zincblende Si₀.₅Ge₀.₅, (Fᵢ–Va_Si) defect complex, ordered compound, not a random alloy, M_tot(q = -1) = 2 μB, M_tot(q = -2) = 1 μB; DFT-r2SCAN (remark: the same atoms are lower as another defect; the spin is unsure; one charge would lose its carrier to a band; from an extrapolated curve; such barriers missed their lab check, and real ones can be far lower); classical barrier to hole trapping by the defect in charge state -2, from configuration-coordinate curves 1.20 eV
monoclinic HfO₂ (#14), (Hᵢ–C_O) defect complex, at the O site with 4 Hf neighbors (average distance 2.20 Å), spin moment 1 μB in the 0 charge state and 0 μB in the -1 charge state, with the 0 charge state in a metastable structure; DD-r2SCAN (remark: one charge is never the lowest (negative U); the host also self-traps holes; such barriers missed their lab check, and real ones can be far lower); classical barrier to hole trapping by the defect in charge state -1, from configuration-coordinate curves 1.20 eV; non-radiative hole-capture barrier by Marcus theory, starting from charge state -1 0.95 eV
low quartz (SiO₂), (Hᵢ–Ga_Si) defect complex, M_tot = 1 μ_B at q = +1, M_tot = 0 μ_B at q = 0; DFT-HSE06 (remark: from an extrapolated curve; such barriers missed their lab check, and real ones can be far lower); classical barrier to hole trapping by the defect in charge state 0, from configuration-coordinate curves 0.17 eV; non-radiative hole-capture barrier by Marcus theory, starting from charge state 0 0.20 eV
β-Si₃N₄, Feᵢ defect, M_tot = 2 μ_B at q = -2, M_tot = 1 μ_B at q = -3; DFT-HSE06 (remark: the same atoms are lower as another defect; may be a broken-symmetry spin state; the carrier changes its orbital on the way; such barriers missed their lab check, and real ones can be far lower); electron capture barrier Eb (classical, CCD, initial charge state q = -2) 0.20 eV; activation barrier for capture of an electron at charge -2, Marcus model 0.18 eV
beta-Ga2O3 (C2/m), interstitial N, net spin 2 μB at charge +1 and 1 μB at charge 0, in a metastable form at charge +1; HISS (remark: such barriers missed their lab check, and real ones can be far lower); electron capture barrier Eb (classical, CCD, initial charge state q = +1) 0.15 eV; activation barrier for capture of an electron at charge +1, Marcus model 0.20 eV
zinc-blende InP (F-43m), Ga on P's site, net spin 3 μB at charge +1 and 2 μB at charge 0; HISS (remark: the same atoms are lower as another defect; the spin is unsure; from an extrapolated curve; such barriers missed their lab check, and real ones can be far lower); electron capture barrier Eb (classical, CCD, initial charge state q = +1) 0.35 eV
ZnGaInO₄ (#10), Zn_In defect, ordered-cation cell, In site, coordination number 6 (O), d_avg = 2.19 Å, M = 1 μB (q = 0), M = 0 μB (q = -1), metastable at q = -1; HISS (remark: the carrier changes its orbital on the way; from an extrapolated curve; such barriers missed their lab check, and real ones can be far lower); classical barrier to hole trapping by the defect in charge state -1, from configuration-coordinate curves 0.00 eV
monoclinic ZrO₂ (#14), Hᵢ defect, N↑ − N↓ equivalent to 1 μB at q = 0 and 0 μB at q = -1, higher-lying local minimum at q = -1; DD-r2SCAN (remark: one charge is never the lowest (negative U); a lower electronic state was found; such barriers missed their lab check, and real ones can be far lower); electron capture barrier Eb (classical, CCD, initial charge state q = 0) 0.03 eV; activation barrier for capture of an electron at charge 0, Marcus model 0.04 eV
c-Si, Nᵢ defect, N↑ − N↓ equivalent to 1 μB at q = 0 and 0 μB at q = -1, higher-lying local minimum at q = 0; DFT-r2SCAN (remark: from an extrapolated curve; such barriers missed their lab check, and real ones can be far lower); classical barrier to hole trapping by the defect in charge state -1, from configuration-coordinate curves 0.03 eV
hexagonal GaN, Co_Ga defect, M_tot = 4 μ_B at q = 0, M_tot = 3 μ_B at q = -1; DD-r2SCAN (remark: such barriers missed their lab check, and real ones can be far lower); electron capture barrier Eb (classical, CCD, initial charge state q = 0) 1.19 eV; activation barrier for capture of an electron at charge 0, Marcus model 1.06 eV; non-radiative hole-capture barrier by Marcus theory, starting from charge state -1 0.64 eV
4H-SiC (P63mc), Be on Si's site next to interstitial H, on the quasi-cubic site of Si, net spin 1 μB at charge 0 and 0 μB at charge -1, in a metastable form at charge -1; DFT-HSE06 (remark: from an extrapolated curve; such barriers missed their lab check, and real ones can be far lower); classical barrier to hole trapping by the defect in charge state -1, from configuration-coordinate curves 0.00 eV; non-radiative hole-capture barrier by Marcus theory, starting from charge state -1 0.00 eV
diamond-cubic Ge (#227), (Hᵢ–Sn_Ge) defect complex, N↑ − N↓ equivalent to 0 μB at q = +1 and 1 μB at q = 0, higher-lying local minimum at q = 0; HISS (remark: one charge is never the lowest (negative U); the pair isn't bound at some charges; from an extrapolated curve; such barriers missed their lab check, and real ones can be far lower); electron capture barrier Eb (classical, CCD, initial charge state q = +1) 0.04 eV; activation barrier for capture of an electron at charge +1, Marcus model 0.03 eV
bixbyite In₂O₃ (#206), S_O defect, N↑ − N↓ equivalent to 0 μB at q = +4 and 1 μB at q = +3, higher-lying local minimum at q = +4; DD-r2SCAN (remark: the same atoms are lower as another defect; one charge is never the lowest (negative U); one vibration describes it poorly; the host also self-traps holes; such barriers missed their lab check, and real ones can be far lower); classical barrier to hole trapping by the defect in charge state +3, from configuration-coordinate curves 0.52 eV
α-Al₂O₃ (#167), Pd_Al defect, M_tot = 1 μ_B at q = -2, M_tot = 0 μ_B at q = -3; DFT-HSE06 (remark: the carrier changes its orbital on the way; such barriers missed their lab check, and real ones can be far lower); electron capture barrier Eb (classical, CCD, initial charge state q = -2) 0.01 eV; activation barrier for capture of an electron at charge -2, Marcus model 0.01 eV